Calculated properties

compound  symmetry  case  theory  remark  result
AlEt2Cl adsorbed on hydroxylated α-Al2O3(0001), with 15.3 bridging OH per nm²  -  not dissociated, surface concentration 0.73E14 cm-2  r2SCAN+rVV10  -  surface deformation energy 0.60 eV; E_def(adsorbate) 0.80 eV; interaction energy between the distorted adsorbate and distorted surface -3.45 eV; non-local dispersion part of the adsorption energy -0.50 eV
isolated TiO2(101) slab of 4 cation layers cleaved from bulk anatase (I41/amd)  -  (2×1) surface cell of 39 Å², 1 H2O adsorbed per side  r2SCAN on r2SCAN+rVV10 geometries  not checked against measurements; sensitive to the arrangement of H  magnitude of the vacuum potential step across the slab 0.00 eV
bare C54-TiSi2(001) slab  -  MoOCl4 adsorbed, simulation cell cross-section 1.57 nm²  transition-state theory on rev-vdW-DF2//r2SCAN+rVV10  not checked against measurements; a lower, reacted state exists; the slab has a lower form  Arrhenius activation energy for molecular desorption (250 °C) 6.25 eV; log10 k_des (k_des in s⁻¹) for desorption of the intact molecule at 150 °C -55.9; log10 k_des (k_des in s⁻¹) for desorption of the intact molecule at 250 °C -41.6; log10 k_des (k_des in s⁻¹) for desorption of the intact molecule at 350 °C -31.9; log10 k_des (k_des in s⁻¹) for desorption of the intact molecule at 450 °C -25.0
Pt(MeCp)Me3 adsorbed on bare W(110)  -  not dissociated, surface concentration 0.88E14 cm-2  r2SCAN+rVV10  this method missed its lab check; partly dissociated, with a bond stretched by over 18%; at best metastable, as a reacted form is lower in r2SCAN+rVV10  E_ad (negative values indicate attraction to the surface) -2.78 eV
In-Ga-Zn oxide (amorphous, 4:1:1 metal atomic ratio)  -  O atom (bonded to 3 In at 2.05 to 2.22 Å), pristine structure from quench run 2  HSE06 on r2SCAN geometries  such values missed their lab check; a learned potential made the glass  ¹⁷O quadrupolar coupling constant C_Q 5.95 MHz
polar orthorhombic (Pca21) Hf0.5Zr0.5O2 with Ge on 6.25% of the cation sites  -  (001) layer under equibiaxial strain of -2%, one Hf15Zr15Ge2O64 special quasi-random cell, domain-wall-free switching with interchange of spacer and polar sublayers  r2SCAN+rVV10  this method missed its lab check; real films switch at far lower fields  intrinsic E_c from the steepest slope of the path (forward) 11.5 MV/cm; intrinsic coercive field from the maximum slope of the switching path, backward 11.1 MV/cm
hexagonal GaN  -  B substituting for Ga (BGa), charge +1, spin 1/2, about C3v symmetry, nucleus: Ga with 4 N at 1.93 to 2.05 Å, 5.2 Å from the atom with the most spin, mean of 3 alike  DD-PBE0 on HSE06 geometries  the isotropic part lacks core polarization  isotropic hyperfine parameter a(⁶⁹Ga) -8.09 MHz; b(⁶⁹Ga) (axial hf term, A∥ = a + 2b) 1.10 MHz
gas-phase reaction AlH2F → AlH + HF  -  -  transition-state theory on PBE0-D3(BJ)  not checked against measurements  log10 of the high-pressure-limit rate constant in s⁻¹ at 200 °C -21.3; log10 of the high-pressure-limit rate constant in s⁻¹ at 300 °C -15.2; log10 of the high-pressure-limit rate constant in s⁻¹ at 400 °C -10.8
cubic BAs  F-43m  O substituting for As (OAs), charge state -1, 2 unpaired electrons, off-center O, free-carrier scattering neglected, defect concentration 1 × 10²⁰ cm⁻³, 300 K, RTA  HSE06 (partly with r2SCAN force constants) + T-matrix and Boltzmann transport  the same calculation in r2SCAN missed its lab check on dopants that give free carriers; leaves out scattering by the defect's spin or reorientation; from a small supercell, whose images affect the defect strongly  cut-off frequency below which phonon modes account for 50% of the lattice heat conduction 2.1 THz; phonon mean-free-path threshold below which 50% of heat conduction occurs 550 nm
In-Ga-Zn oxide (amorphous, 2:1:1 metal atomic ratio)  -  O atom (bonded to 1 In and 3 Zn; 3.14 Å from the defect) at interstitial H (charge +1; as a hydroxyl; nearest metals In at 2.6 Å, In at 2.8 Å, Ga at 2.8 Å, In at 2.9 Å and Ga at 3.1 Å)  r²SCAN  not checked against measurements; a learned potential made the glass; without the cell's charged background, about 0.2 eV higher per unit of positive charge; with the core hole its sign may differ  ΔE_B(O 1s, initial state) with respect to the pristine-film O average 0.24 eV; ΔE_B(O 1s, initial state) with respect to the same site in the defect-free cell 0.04 eV
bulk GaN (P63mc) in which oxygen occupies 2.78% of the nitrogen positions (impurity density 1.2×10²¹ cm⁻³)  -  regularly spaced neutral dopants, constrained to the pristine r2SCAN cell, no SO coupling  r²SCAN  the same calculation in HSE06 missed its lab check  Fermi energy E_F above the valence-band maximum (VBM) 3.492 eV; optical band gap widening 1.354 eV; electron optical effective mass 0.468 mₑ; ħω_p 1.90 eV
loss of one Cl atom from adsorbed MoOCl4 to the Mo(110) surface, leaving MoOCl3* and Cl*, at a chlorine precoverage of 5.3 atoms per nm²  -  cell cross-section 1.12 nm^2  r2SCAN+rVV10//rev-vdW-DF2  this method puts whole depositions too far uphill; the layer rearranges into a higher form than its reference, and a lower one may exist; it may split as it lands  reaction energy at infinite separation of the adsorbed species -0.52 eV
a vacancy of Se in free-standing monolayer GeSe (puckered)  -  -  r2SCAN+rVV10  -  stable charge state at midgap Fermi level 0.00 e
amorphous InGaZnO4 surface at a coverage of 6.9 OH per nm²  -  C atom (in C2H5; bonded to 3 H and C) of reacted AlEt3 (split into C4H10Al (on O) and C2H5 (on Ga)), surface concentration Γ = 0.86 nm⁻²  PBEsol ΔSCF on r2SCAN+rVV10 geometries  its lab check passed, but had no case like this; one small patch, and a learned potential made the glass; the surface is metastable, as it has a lower form; other products may be lower  C 1s core-electron binding energy (CEBE) from the adsorbate-free substrate's vacuum level on a scale anchored to one measured line 289.59 eV
(111)-oriented CoSi2 with a bare surface ending in the atomic planes Si, Co, Si  -  N atom (in N2; bonded to N, and to Co of the surface) of reacted N2O (split into N2 (on Co) and O (on Si)), surface concentration Γ = 0.91 nm⁻²  RPBE ΔSCF on r2SCAN+rVV10 geometries  not checked against measurements; other products may be lower  core-level N 1s binding-energy shift (relative to N bonded to N and O in gaseous N2O, after adding the adsorbate-free surface's work function) -7.21 eV
second intermediate in the aqueous cleavage of the Ge-N bond of Ge(OH)3-NH2 (a cluster model of the oxidised surface of a nitride of Ge) by acid hydrolysis with H3O⁺  -  3 further explicit waters, etchant at 1 mol/L, associative path; at this point: adduct  B3LYP-D4/C-PCM  -  Ge(central)–N(leaving) bond length 2.053 angstrom